Computed values

Within ωB97M-V//ωB97X-D3(BJ), the gas-phase addition MoO2Br2 + Si2H6 → MoO(SiH3O)(SiH3)Br2 is found to have a ratio of the Eckart tunneling-corrected to the uncorrected rate constant for the highest TS at 100 °C of 1.1, a ratio of the Eckart tunneling-corrected to the uncorrected rate constant for the highest TS at 200 °C of 1.1, a ratio of the Eckart tunneling-corrected to the uncorrected rate constant for the highest TS at 300 °C of 1 and a ratio of the Eckart tunneling-corrected to the uncorrected rate constant for the highest TS at 400 °C of 1.
Within ωB97M-V//ωB97X-D3(BJ), the gas-phase oxidative addition Ru(cod)(CO)2 + NH3 → RuH(NH2)(cod)(CO)2 (cod: 1,5-cyclooctadiene) is found to have a ratio of the Eckart tunneling-corrected to the uncorrected rate constant for the highest TS at 100 °C of 4.1, a ratio of the Eckart tunneling-corrected to the uncorrected rate constant for the highest TS at 200 °C of 2.3, a ratio of the Eckart tunneling-corrected to the uncorrected rate constant for the highest TS at 300 °C of 1.7 and a ratio of the Eckart tunneling-corrected to the uncorrected rate constant for the highest TS at 400 °C of 1.5.
Within ωB97M-V//ωB97X-D3(BJ), the gas-phase oxidative addition Ru(C2H5)Cp(CO) + H2O → RuH(C2H5)Cp(OH)(CO) is found to have a ratio of the Eckart tunneling-corrected to the uncorrected rate constant for the highest TS at 100 °C of 1.9, a ratio of the Eckart tunneling-corrected to the uncorrected rate constant for the highest TS at 200 °C of 1.5, a ratio of the Eckart tunneling-corrected to the uncorrected rate constant for the highest TS at 300 °C of 1.3 and a ratio of the Eckart tunneling-corrected to the uncorrected rate constant for the highest TS at 400 °C of 1.2.
the gas-phase reaction Al(CH3CH(CH3)O)(CH3)2 + SiH3OH → Al(CH3CH(CH3)O)(OSiH3)(CH3) + CH4 (second reactant: a molecular model of a lone silanol, in its smallest model; surface modeled: silica) was studied in ωB97M-V//ωB97X-D3(BJ), where its ratio of the Eckart tunneling-corrected to the uncorrected rate constant for the highest TS at 100 °C equals 1, its ratio of the Eckart tunneling-corrected to the uncorrected rate constant for the highest TS at 200 °C equals 1, its ratio of the Eckart tunneling-corrected to the uncorrected rate constant for the highest TS at 300 °C equals 1 and its ratio of the Eckart tunneling-corrected to the uncorrected rate constant for the highest TS at 400 °C equals 1.
the gas-phase reaction Si(CH3)3(OCH3) + HOSiH2OSiH2OH → Si(CH3)3(OSiH2OSiH2OH) + CH3OH (path: proton relay through the neighboring OH; second reactant: a molecular model of a pair of neighbouring silanols; surface modeled: silica) was studied in ωB97M-V//ωB97X-D3(BJ), where its ratio of the Eckart tunneling-corrected to the uncorrected rate constant for the highest TS at 100 °C equals 1, its ratio of the Eckart tunneling-corrected to the uncorrected rate constant for the highest TS at 200 °C equals 1, its ratio of the Eckart tunneling-corrected to the uncorrected rate constant for the highest TS at 300 °C equals 1 and its ratio of the Eckart tunneling-corrected to the uncorrected rate constant for the highest TS at 400 °C equals 1.
Within ωB97M-V//ωB97X-D3(BJ), the gas-phase oxidative addition of HCl to Mo(CO)5 to form MoHCl(CO)5 is found to have a ratio of the Eckart tunneling-corrected to the uncorrected rate constant for the highest TS at 100 °C of 1, a ratio of the Eckart tunneling-corrected to the uncorrected rate constant for the highest TS at 200 °C of 1, a ratio of the Eckart tunneling-corrected to the uncorrected rate constant for the highest TS at 300 °C of 1 and a ratio of the Eckart tunneling-corrected to the uncorrected rate constant for the highest TS at 400 °C of 1.
the ligand-exchange pathway from Rh(CH2CHCH2)3 + Si2H6 to RhH(CH2CHCH2)2 + CH2CHCH2SiH2SiH3 in the gas phase was studied in ωB97M-V//ωB97X-D3(BJ), where its ratio of the Eckart tunneling-corrected to the uncorrected rate constant for the highest TS at 100 °C equals 1, its ratio of the Eckart tunneling-corrected to the uncorrected rate constant for the highest TS at 200 °C equals 1, its ratio of the Eckart tunneling-corrected to the uncorrected rate constant for the highest TS at 300 °C equals 1 and its ratio of the Eckart tunneling-corrected to the uncorrected rate constant for the highest TS at 400 °C equals 1.
the gas-phase oxidative addition of HCl to CuI to form CuHClI was studied in ωB97M-V//ωB97X-D3(BJ), where its Eckart tunnelling correction κ (triplet path, highest transition state, 100 °C) equals 1, its Eckart tunnelling correction κ (triplet path, highest transition state, 200 °C) equals 1, its Eckart tunnelling correction κ (triplet path, highest transition state, 300 °C) equals 1 and its Eckart tunnelling correction κ (triplet path, highest transition state, 400 °C) equals 1.
Within ωB97M-V//ωB97X-D3(BJ), the formation of W(N(CH3)2)F5 and Al(N(CH3)2)2F from WF6 and Al(N(CH3)2)3 via gas-phase ligand exchange is found to have a ratio of the Eckart tunneling-corrected to the uncorrected rate constant for the highest TS at 100 °C of 1, a ratio of the Eckart tunneling-corrected to the uncorrected rate constant for the highest TS at 200 °C of 1, a ratio of the Eckart tunneling-corrected to the uncorrected rate constant for the highest TS at 300 °C of 1 and a ratio of the Eckart tunneling-corrected to the uncorrected rate constant for the highest TS at 400 °C of 1.
the gas-phase addition VOCl3 + SiH4 → VH(SiH3O)Cl3 was studied in ωB97M-V//ωB97X-D3(BJ), where its ratio of the Eckart tunneling-corrected to the uncorrected rate constant for the highest TS at 100 °C equals 1.2, its ratio of the Eckart tunneling-corrected to the uncorrected rate constant for the highest TS at 200 °C equals 1.1, its ratio of the Eckart tunneling-corrected to the uncorrected rate constant for the highest TS at 300 °C equals 1.1 and its ratio of the Eckart tunneling-corrected to the uncorrected rate constant for the highest TS at 400 °C equals 1.
the gas-phase oxidative addition RhCp + CH3OH → RhH(CH3O)Cp was studied in ωB97M-V//ωB97X-D3(BJ), where its κ_Eck at 100 °C for the highest TS along the path on the singlet PES equals 2.8, its κ_Eck at 200 °C for the highest TS along the path on the singlet PES equals 1.9, its κ_Eck at 300 °C for the highest TS along the path on the singlet PES equals 1.6 and its κ_Eck at 400 °C for the highest TS along the path on the singlet PES equals 1.4.
the gas-phase reaction HfCp2Cl2 + cyclo[NHSiH2NHSiH2] → Hf(NHSiH2NHSiH2Cl)Cp2Cl (second reactant: a molecular model of a silazane ring of two Si; surface modeled: silicon nitride) was studied in ωB97M-V//ωB97X-D3(BJ), where its ratio of the Eckart tunneling-corrected to the uncorrected rate constant for the highest TS at 100 °C equals 1, its ratio of the Eckart tunneling-corrected to the uncorrected rate constant for the highest TS at 200 °C equals 1, its ratio of the Eckart tunneling-corrected to the uncorrected rate constant for the highest TS at 300 °C equals 1 and its ratio of the Eckart tunneling-corrected to the uncorrected rate constant for the highest TS at 400 °C equals 1.
Within ωB97M-V//ωB97X-D3(BJ), the gas-phase protolysis RuCp2 + HCl → RuCpCl + CpH is found to have a ratio of the Eckart tunneling-corrected to the uncorrected rate constant for the highest TS at 100 °C of 1, a ratio of the Eckart tunneling-corrected to the uncorrected rate constant for the highest TS at 200 °C of 1, a ratio of the Eckart tunneling-corrected to the uncorrected rate constant for the highest TS at 300 °C of 1 and a ratio of the Eckart tunneling-corrected to the uncorrected rate constant for the highest TS at 400 °C of 1.
Within ωB97M-V//ωB97X-D3(BJ), the gas-phase abstraction Ru(cymene)(tmm) + H → Ru(cyclo[C(CH(CH2)(CH3))CHCHC(CH3)CHCH])(tmm) + H2 (cymene: p-cymene, tmm: trimethylenemethane) is found to have a ratio of the Eckart tunneling-corrected to the uncorrected rate constant for the highest TS at 100 °C of 3.8, a ratio of the Eckart tunneling-corrected to the uncorrected rate constant for the highest TS at 200 °C of 2.2, a ratio of the Eckart tunneling-corrected to the uncorrected rate constant for the highest TS at 300 °C of 1.7 and a ratio of the Eckart tunneling-corrected to the uncorrected rate constant for the highest TS at 400 °C of 1.5.
Within ωB97M-V//ωB97X-D3(BJ), the ligand-exchange pathway from GeCl4 + SiH2I2 to GeCl3I + SiH2ClI in the gas phase is found to have a ratio of the Eckart tunneling-corrected to the uncorrected rate constant for the highest TS at 100 °C of 1, a ratio of the Eckart tunneling-corrected to the uncorrected rate constant for the highest TS at 200 °C of 1, a ratio of the Eckart tunneling-corrected to the uncorrected rate constant for the highest TS at 300 °C of 1 and a ratio of the Eckart tunneling-corrected to the uncorrected rate constant for the highest TS at 400 °C of 1.
the gas-phase silylation AlCl3 + SiHCl3 → Al(SiCl3)Cl2 + HCl was studied in ωB97M-V//ωB97X-D3(BJ), where its ratio of the Eckart tunneling-corrected to the uncorrected rate constant for the highest TS at 100 °C equals 1.5, its ratio of the Eckart tunneling-corrected to the uncorrected rate constant for the highest TS at 200 °C equals 1.3, its ratio of the Eckart tunneling-corrected to the uncorrected rate constant for the highest TS at 300 °C equals 1.2 and its ratio of the Eckart tunneling-corrected to the uncorrected rate constant for the highest TS at 400 °C equals 1.1.